Simulation summary

1. Zr3S4SeTe (space group P3m1): DFT (PBEsol) D(E) averaged from about 0.2 eV below to about 0.2 eV above EF 0.205 states/eV per atom
2. Ti5Mn4Cu (space group P4/mmm): MACE-MPA-0 (machine-learned potential) elastic stiffness constant C44 51.12 GPa, VRH Poisson's ratio 0.324, vL (polycrystal) 5.888 km s⁻¹, aggregate shear-wave velocity VS 3.005 km s⁻¹, Debye temperature ΘD from the average sound velocity 421.7 K